hybrid DFT (HSE06) gives MgHgTe2 (Pmn21) (at 1 GPa) a lowest zone-centre optic mode frequency (negative when imaginary) of 22.87 cm⁻¹. r2SCAN+D3(BJ) predicts that Zr2TaSe6 (No. 164) has a lowest zone-centre optic mode frequency (negative when imaginary) of 21.04 cm⁻¹. DFT-PBEsol predicts that NiPdO2 (No. 166) ((0001) plane strained biaxially by +1%) has a lowest zone-centre optic mode frequency (negative when imaginary) of 148.4 cm⁻¹. DFT-PBEsol gives Zr2GeN (No. 194) a lowest zone-centre optic mode frequency (negative when imaginary) of 82.75 cm⁻¹. DFT-PBEsol predicts that B20 manganese monogermanide has a lowest zone-centre optic mode frequency (negative when imaginary) of 134.2 cm⁻¹. DFT-PBEsol predicts that Cu3AsS4 (P-43m) (+1% uniaxial strain along [110]) has a lowest zone-centre optic mode frequency (negative when imaginary) of 80.12 cm⁻¹. hybrid DFT (HSE06) gives Co3MgC (Pm-3m) (on the lattice of Co3ZnC) (remark: doubtful) a lowest zone-centre optic mode frequency (negative when imaginary) of 171.5 cm⁻¹. PET-MAD-S 1.6 (machine-learned potential) predicts that Hg2Be2STe3 (No. 25) has a lowest zone-centre optic mode frequency (negative when imaginary) of 14.88 cm⁻¹.